{"compound": "bare C54 TiSi₂(001) surface", "system": "reaction MoO2Cl2 → MoO2Cl* + Cl* at a full inhibitor layer of acetic acid (bound by AcOH → C2H3O2* + H*; 3.2 per nm²), less one molecule per cell,, 1.57 nm² cell, gas at 10 Pa", "method": "transition-state theory on r2SCAN+rVV10", "remark": "not checked against measurements; the product can fall back, so it assumes a further step that takes 1 s; the slab has a lower form; with estimated vibrations", "log10 of the net rate per site in s⁻¹ at 250 °C, ignoring competing reactions": 3.9, "log10 of the net rate per site in s⁻¹ at 400 °C, ignoring competing reactions": 3.2, "log10 of the net rate per site in s⁻¹ at 550 °C, ignoring competing reactions": 2.6}
{"compound": "gaseous Zr(MeCp)(OMe)⁺", "system": "doublet, cation of: methoxo(methylcyclopentadienyl)zirconium", "method": "ωB97X-D3(BJ)", "zero-point energy [eV]": 4.187}
{"compound": "an isolated pair of neutral Te and W atoms", "system": "lowest electronic state found, relative to the separate atoms", "method": "scalar-relativistic PBE0", "remark": "not checked against measurements", "pair interaction energy at an interatomic distance of 0.9 Å [eV]": 469.3, "pair interaction energy at an interatomic distance of 1 Å [eV]": 299.6}
{"compound": "cyclo-C(CH₂CH₃)CH₂CH₂CH₂CH adsorption structure on Ir(211)", "method": "r2SCAN+rVV10//rev-vdW-DF2", "remark": "the same calculation in rev-vdW-DF2 missed its lab check on binding energies", "harmonic free energy of adsorption at 10 Pa and 200 °C [eV]": -1.44, "harmonic free energy of adsorption at 10 Pa and 300 °C [eV]": -1.15, "harmonic free energy of adsorption at 10 Pa and 400 °C [eV]": -0.87}
{"compound": "beta-N₄Si₃", "system": "N-site Sb, on the N site with 3 Si neighbours at a mean 1.74 Å, net spin 0 μB at charge +2 and 1 μB at charge +1, in a metastable form at charge +2", "method": "DD-r2SCAN", "remark": "it has rearranged away from the named sites; one charge is never the lowest (negative U)", "charge-state transition level (2+/+) referenced to the VBM [eV]": 2.38, "charge-state transition level (2+/+) under the CBM [eV]": 4.57}
{"compound": "Ga-Zn-O in the amorphous phase (Ga:Zn at. ratio 1:2)", "system": "O atom (bonded to 2 Ga and 2 Zn at 1.87 to 2.45 Å), defect-free, quenched sample 1", "method": "DFT-r2SCAN", "remark": "such values missed their lab check; a learned potential made the glass", "¹⁷O quadrupolar coupling constant C_Q [MHz]": -2.22, "asymmetry parameter of the nuclear quadrupole interaction": 0.87}
{"compound": "amorphous InGaZnO₄ with 6.9 OH/nm²", "system": "reaction O-TiCl3* + H2O → O-TiCl2(OH)* + HCl (co-reactant's ligand exchange; following O-H* + TiCl4 → O-TiCl3* + HCl; the grafted Ti is bonded to one O and one OH of the surface), 1.16 nm² cell", "method": "HSE06-D3(BJ)//r2SCAN+rVV10", "remark": "r2SCAN+rVV10 missed its lab check on barriers; one patch of a glass that a learned potential made", "activation energy from the adsorbed state [eV]": 0.60, "ETS relative to separated reactants [eV]": -0.10, "reverse activation energy from the adsorbed products [eV]": 0.21, "effective energy barrier including the desorption step (largest climb from any state to any later state) [eV]": 0.78}
{"compound": "rutile (O₂Ti)", "system": "Ti-site Cu, charge -2, spin 1/2, about C2h symmetry, nucleus: Ti with 6 O at 1.85 to 2.12 Å, 3.44 Å from the atom with the most spin, mean of 2 alike", "method": "DD-PBE0 on HSE06 geometries", "remark": "not checked against measurements", "⁴⁷Ti QCC [MHz]": -12.6}
{"compound": "In-Ga-Zn oxide (amorphous, 3:2:1 metal atomic ratio)", "system": "O atom (bonded to 3 In; 1.65 Å from the defect) at an O vacancy holding two H (charge +2; as one H on metal and a hydroxyl; the missing O was bonded to 2 In, 1 Ga and 1 Zn; nearest metals Ga at 1.9 Å, Zn at 2.4 Å, In at 2.7 Å, In at 3.0 Å and In at 3.7 Å)", "method": "LAK on r2SCAN geometries", "remark": "such values missed their lab check; a learned potential made the glass", "¹⁷O quadrupolar coupling constant C_Q [MHz]": 2.90}
{"compound": "C substituting for one Al atom at a depth of 4.1 Å in Al/Co-terminated CoAl(110)", "system": "C relaxes off the site", "method": "rev-vdW-DF2", "remark": "this method missed its lab check on pure metals", "substitution energy of C for Al (C referenced to gas-phase CH₄ minus 2 H₂, Al to solid Al) [eV]": 4.82}
{"compound": "short-circuited Pt(001)/PbTiO₃(001)/Pt(001) capacitor with a tetragonal P4mm film", "system": "13 cation planes thick, ending in PbO, fcc Pt strained to fit the film, abrupt single-domain model, planes counted from the interface that the polarization points away from", "method": "r2SCAN+rVV10", "remark": "not checked against measurements", "Bader charge averaged over the cations in cation plane 1 [e]": 1.43, "Bader charge averaged over the cations in cation plane 2 [e]": 2.29, "Bader charge averaged over the cations in cation plane 3 [e]": 1.43, "Bader charge averaged over the cations in cation plane 4 [e]": 2.29, "Bader charge averaged over the cations in cation plane 5 [e]": 1.43, "Bader charge averaged over the cations in cation plane 6 [e]": 2.29}
{"compound": "AlSb", "space_group": "F-43m", "system": "Si on Al's site, charge +1, no free-carrier scattering, 1e20 defects/cm³", "method": "HSE06 (partly with r2SCAN force constants) + T-matrix and Boltzmann transport", "remark": "the same calculation in r2SCAN missed its lab check on dopants that give free carriers; the defect's scattering is probably a little low", "LTC at room temperature with the defect modelled solely by changes in interatomic force constants [W/m-K]": 51.0}
{"compound": "N vacancy close to the Si₃N₄/GaN interface for the two polar orientations of GaN", "system": "1.4 Å into the GaN from interface 1, the Ga face, (0001), of GaN against Si3N4, at a site bonded to 4 Ga", "method": "DFT-r2SCAN", "remark": "one site in one model; one charge is only metastable; the same calculation in HSE06 missed its lab check", "+3/+2 CTL relative to the GaN VBM [eV]": -0.06, "+3/+1 CTL relative to the GaN VBM [eV]": -0.10, "+2/+1 CTL relative to the GaN VBM [eV]": -0.14, "0/-1 CTL relative to the GaN VBM [eV]": 2.62}
{"compound": "PH₃ on TiN(111) with the next N layer replaced by a full layer of O", "system": "coverage 1.08 per nm², intact", "method": "r2SCAN+rVV10", "remark": "not checked against measurements; an idealized termination", "E_ads (negative for stable adsorption) [eV]": -0.19}
{"compound": "PhEt adsorbed on Ru(10-15)", "system": "PhEt: ethylbenzene", "method": "RPBE//rev-vdW-DF2", "remark": "the same calculation in rev-vdW-DF2 missed its lab check", "adsorption energy (negative values indicate binding) [eV]": -0.75, "formation energy referenced to gas-phase CH₄ and H₂ [eV]": 7.73}
{"compound": "adsorbate-free monoclinic HfO₂(1̄11) surface", "system": "ordered monolayer of the amine C6H7N (R-NH2 → RNH2*, R = phenyl), 4.58 molecules per nm², 2 per cell", "method": "r2SCAN+rVV10 on rev-vdW-DF2 geometries", "remark": "this kind of calculation missed its lab check; such changes were mostly too negative; protons moved, so the layer isn't quite the equation's product", "coating-induced vacuum level shift without band bending [eV]": -1.20}